DFT results

Task: estimate the ωB97M-V//ωB97X-D3(BJ) result for the gas-phase dissociative electron attachment e⁻ + V(SH)4 → V(SH)3⁻ + SH (remark: not checked against measurements; unsure, as CCSD(T) disagrees).
Answer: thermochemical onset at 0 K -0.24 eV